DFT results

* LaIr2B2C in I4/mmm, (100) surface, 3.8 Å film: vdW-DF-cx (remark: doubtful: it includes the strain energy of another functional's geometry) surface energy γ 2.57 J m-2
* Mg3VRh4 in P4/mmm, (110) surface, 10.8 Å film: SCAN+rVV10 workfunction 4.44 eV
* Zn2HgTe3 in Cc, (010) surface, 13.2 Å thick: r2SCAN ionization potential (IP) 5.30 eV
* RuMo2Nb3 in Cmmm, (010) surface, 13.5 Å thick: HISS workfunction 4.28 eV
* AlCo2YC in Cmcm, Co-site Rh (RhCo), 1 of 12 replaced: PBEsol electronic density of states near the Fermi level (within about 0.4 eV) 0.606 states/eV per atom
* ScIBr in P2_1/m, two-dimensional structure, 1L: HSE06+D3(BJ) workfunction 3.18 eV
* AlAu2 in Pnma, (100) surface, 10.2 Å thick: r2SCAN workfunction 4.66 eV
* PdCoTi2 in P4/mmm, (110) surface, 7.9 Å thick: r2SCAN+rVV10 (remark: doubtful) workfunction 4.15 eV
* Mo2CaO4 in Imma, Mo-site Cr (CrMo), 1 of 8 replaced: HSE06 computed largest eigenvalue gap in the neighborhood of the Fermi level 2.211 eV, computed ε(lowest unoccupied) − ε(highest occupied) 2.211 eV, total magnetic moment per cell 0.000 Bohr magnetons, max. atomic spin moment m_s 2.588 Bohr magnetons
* GaAl3PSb3 in R3m: PBEsol θ_D^el 294.9 K
* ZnPbTe2 in R3m: HSE06+D3 computed lowest direct band-gap energy E_dir 1.287 eV
* Mg4La2IrCu in Amm2, neutral Ir interstitial, 24-atom cell: r2SCAN electronic density of states near the Fermi level (within about 0.4 eV) 0.529 states/eV per atom
* Zn7MgS7Se in P3m1, neutral Zn vacancy (VZn) (site 2 of 7), pure-element reservoirs, 48-atom supercell: MACE-MPA-0 (machine-learned potential) defect formation enthalpy ΔH_f 3.67 eV
* BiSF in P3m1, sheet, 3 layers: r2SCAN+D3(BJ) (remark: doubtful) ionization potential (IP) 7.25 eV
* CoAg2Cu3 in P-3m1: PBEsol lattice constant a 2.661 Å, lattice parameter c 12.84 Å, D_calc 9.813 g cm⁻³, mean nearest-neighbour distance 2.572 Å, minimum atomic pair distance r_min 2.483 Å
* AgAl3As2Te2 in P-4m2: PBEsol (remark: doubtful) m_h* (harmonic average over directions) 0.644 m₀